Task: estimate the r2SCAN-D4/SMD//B3LYP-D4 result for HF-induced Si–O bond rupture in aqueous solution for the borosilicate glass model SiF3-OB(OH)2 (3 further explicit waters, etchant at 1 mol/L, associative path) (remark: this method missed its lab check).
Answer: ΔG‡ at 25 °C (maximum rise in G from the reactants or any prior minimum) 27.2 kJ mol⁻¹ and common logarithm of the transition-state theory (TST) rate per bond per second in 1 molar etchant at 25 °C 8.0

Task: estimate the r²SCAN result for Cu substituted for W at the (211) twin boundary of C11b-type WSi2 (substituting for W 1.6 Å from the boundary plane, one solute atom per 0.85 nm²) (remark: not checked against measurements).
Answer: impurity segregation energy with respect to a substitutional lattice site in bulk WSi2 (negative if bound) -1.02 eV

Task: estimate the r2SCAN+rVV10 result for a free-standing (101) film of 6 cation layers cut from rutile (P42/mnm) GeO2 (bare) (remark: not checked against measurements; the k-mesh can miss a band edge).
Answer: χ (bulk CBM, two-surface average) 5.29 eV

Task: estimate the transition-state theory on rev-vdW-DF2//r2SCAN+rVV10 result for tetrakis(dimethylamido)hafnium adsorbed on OH-covered m-HfO2(-111) (terminal hydroxyls: 2.3 nm⁻², bridging hydroxyls: 2.3 nm⁻²) (1.31 nm² cell) (remark: not checked against measurements).
Answer: molecular desorption activation energy from the local Arrhenius slope at 250 °C 2.23 eV, common logarithm of k_des in s⁻¹ for the molecularly adsorbed species leaving intact at 150 °C -1.2, common logarithm of k_des in s⁻¹ for the molecularly adsorbed species leaving intact at 250 °C 3.9, common logarithm of k_des in s⁻¹ for the molecularly adsorbed species leaving intact at 350 °C 7.3 and common logarithm of k_des in s⁻¹ for the molecularly adsorbed species leaving intact at 450 °C 9.7

Task: estimate the transition-state theory on ωB97M-V//r2SCAN+rVV10 result for tetrakis(dimethylamido)titanium adsorbed on methylated amorphous SiO2 with 2.8 × 10¹⁴ Si-CH3/cm² and 1.4 × 10¹⁴ OH/cm² (SiOCH model) (1.45 nm² cell) (remark: not checked against measurements; one patch of a glass that a learned potential made; the slab may have a lower form).
Answer: molecular desorption activation energy from the local Arrhenius slope at 250 °C 0.85 eV, common logarithm of k_des in s⁻¹ for the molecularly adsorbed species leaving intact at 150 °C 9.2, common logarithm of k_des in s⁻¹ for the molecularly adsorbed species leaving intact at 250 °C 11.2 and common logarithm of k_des in s⁻¹ for the molecularly adsorbed species leaving intact at 350 °C 12.5

Task: estimate the r2SCAN + transition-state theory with a kT/h prefactor result for O vacancy in the vicinity of the a-InGaZn4O7/a-HfO2 interface (2.7 Å into the amorphous InGaZn4O7 from interface 1, total charge +1, reaction: H in the O vacancy → the vacancy + H on a nearby anion) (remark: one path at one site in one model; the reactants have a lower arrangement; not checked against measurements).
Answer: log10 of the zero-point-energy-corrected forward reaction frequency in Hz (s⁻¹) at 125 °C -1.4 and log10 of the zero-point-energy-corrected forward reaction frequency in Hz (s⁻¹) at 400 °C 4.7

Q: What does RPBE-D3//r2SCAN+rVV10 give for adsorption system of SiH2Cl2 on hydroxylated ZrO2(-111) (monoclinic phase), 4.5 bridging OH nm^-2 (coverage 0.75 per nm², reacted: split into SiH2 (on O) and 2 × Cl (on Zr), 2 Si-Cl bonds opened) (remark: not checked against measurements; other products may be lower)?
A: The adsorption energy with surface reaction, referenced to the gas-phase molecule (exothermic negative) is -1.34 eV.

Task: estimate the ωB97M-V//ωB97X-D3(BJ) result for gaseous GaMe(OH)2 (name: dihydroxo(methyl)gallium).
Answer: RMS radius of the excess-electron orbital in the relaxed anion 2.2 Å

Task: estimate the optB88-vdW//rev-vdW-DF2 result for BCl* dissociation to B* and Cl* on the Cu(111) surface (remark: not checked against measurements).
Answer: ΔE of reaction with adsorbates at infinite separation 1.08 eV

Task: estimate the ωB97M-V without VV10//ωB97X-D3(BJ) result for gaseous tBuBr (name: tert-butyl bromide).
Answer: μ 2.25 D and electronic contribution to the mean static polarizability 11.1 Å^3

Q: What does scalar-relativistic PBE0 give for an isolated neutral V–Rh atom pair (lowest electronic state found, head-on collision, by centre-of-mass energy) (remark: not checked against measurements)?
A: The minimum approach distance at an energy of 1000 eV is 0.595 Å and the minimum approach distance at an energy of 3000 eV is 0.4113 Å.

Q: What does collision theory for hard spheres 5 Å across give for the gas-phase oxidative addition of HCl to Ru(C6H6) to form RuH(C6H6)Cl (remark: not checked against measurements; no saddle was found, and the real rate may be far lower; needs a change of spin, so may be far slower; may be far slower at low pressure)?
A: The base-10 logarithm of an upper bound to the triplet-path bimolecular rate constant in cm³ molecule⁻¹ s⁻¹ at 100 °C in the high-pressure limit is -9.4, the base-10 logarithm of an upper bound to the triplet-path bimolecular rate constant in cm³ molecule⁻¹ s⁻¹ at 200 °C in the high-pressure limit is -9.3, the base-10 logarithm of an upper bound to the triplet-path bimolecular rate constant in cm³ molecule⁻¹ s⁻¹ at 300 °C in the high-pressure limit is -9.3 and the base-10 logarithm of an upper bound to the triplet-path bimolecular rate constant in cm³ molecule⁻¹ s⁻¹ at 400 °C in the high-pressure limit is -9.3.